Computed values

orthorhombic MgTi₂O₄ (magnesium titanium oxide) in Cmcm, (001)-oriented surface by r2SCAN+rVV10 => surface energy per unit area 1.5 J/m2
cubic Li-Pd-In compound Li₂PdIn(221) in F4̄3m by PBEsol => surface energy per unit area 0.9 J/m2
Zr5O2 in C2/c, (22-1) surface by r2SCAN => surface energy per unit area 1.8 J/m2
TaSbO4 in P-1, (1-10) surface by r2SCAN => surface energy per unit area 0.7 J/m2
SrCa3O4 in Pm-3m, (210) surface by r2SCAN => surface energy per unit area 1.1 J/m2
monoclinic AgCd₂AlS₄ (silver cadmium aluminum sulfide) in Cm, (313̄)-oriented surface by r2SCAN => surface energy per unit area 0.4 J/m2
rhombohedral Zr₂Al₄C₅ (zirconium aluminum carbide) in R3̄m, (0001)-oriented surface by r2SCAN => surface energy per unit area 1.2 J/m2
orthorhombic YAlC (yttrium aluminum carbide) in Cmcm, (101)-oriented surface by r2SCAN => surface energy per unit area 1.0 J/m2
hexagonal ordered Mn₅Ge₁.₅Si₁.₅(0001) in P6̄2m by r2SCAN => surface energy per unit area 1.4 J/m2
cubic RbMgBO₃(110) in P2₁3 by r2SCAN => surface energy per unit area 0.7 J/m2
hexagonal TmNi₆Si₄ (thulium nickel silicide) in P6̄m2, (112̄1)-oriented surface, spin polarisation off by r2SCAN => surface energy per unit area 1.9 J/m2
tetragonal Hf₅Te₄ (hafnium telluride) in I4/m, (120)-oriented surface by r2SCAN => surface energy per unit area 0.7 J/m2
orthorhombic HoGeSi(061) in Cmcm by r2SCAN => surface energy per unit area 0.9 J/m2
pyrochlore cadmium pyrotantalate(111) by r2SCAN => surface energy per unit area 1.4 J/m2
trigonal Tb-Sc-Ag-Ga compound TbScAgGa₃(101̄3) in P3m1 by r2SCAN => surface energy per unit area 1.4 J/m2
tetragonal DyIr₂Si₂ (dysprosium iridium silicide) in I4/mmm, (001)-oriented surface by r2SCAN => surface energy per unit area 1.7 J/m2
rhombohedral Y₂Ir₃Si (yttrium iridium silicide) in R3̄m, (011̄2)-oriented surface by r2SCAN => surface energy per unit area 1.7 J/m2
monoclinic Ca-Rh compound Ca₅Rh₂(001) in C2/c by r2SCAN => surface energy per unit area 0.8 J/m2
AsTe in Fm-3m, (100) surface by r2SCAN+rVV10 => surface energy per unit area 0.4 J/m2
orthorhombic potassium silanide(211) in Pnma by r2SCAN+rVV10 => surface energy per unit area 0.3 J/m2
tetragonal Ba₅GeBr₄(001) in I4/m by r2SCAN => surface energy per unit area 0.3 J/m2
orthorhombic Pr₃Pd₄Ge₄ (praseodymium palladium germanide) in Immm, (107)-oriented surface by r2SCAN => surface energy per unit area 1.1 J/m2
cubic Pd₆Ag₂S (palladium silver sulfide) in Fm3̄m, (100)-oriented surface by r2SCAN => surface energy per unit area 1.3 J/m2
orthorhombic BaW₂O₆ (barium tungsten oxide) in Cmcm, (110)-oriented surface by r2SCAN => surface energy per unit area 1.1 J/m2
monoclinic Sr₂CaSi₂N₂(011) in P2₁/m by r2SCAN => surface energy per unit area 0.8 J/m2
CdBeTe2 in I-42d, (114) surface by r2SCAN => surface energy per unit area 0.5 J/m2
tetragonal ordered Cd₀.₇₅Zn₀.₂₅Se(110) in I4̄2m by r2SCAN => surface energy per unit area 0.4 J/m2
monoclinic Ba₃Sn₂P₄ (barium tin phosphide) in P2₁/c, (111̄)-oriented surface by r2SCAN+rVV10 => surface energy per unit area 0.7 J/m2
SmFe4Al8 in I4/mmm, (111) surface by r2SCAN => surface energy per unit area 1.8 J/m2
tetragonal LaTcSi (lanthanum technetium silicide) in P4/nmm, (001)-oriented surface by r2SCAN => surface energy per unit area 0.4 J/m2
orthorhombic perovskite barium zirconium sulfide(100) by r2SCAN+rVV10 => surface energy per unit area 0.7 J/m2
orthorhombic strontium trisulfide(100) in Aea2 by r2SCAN+rVV10 => surface energy per unit area 0.5 J/m2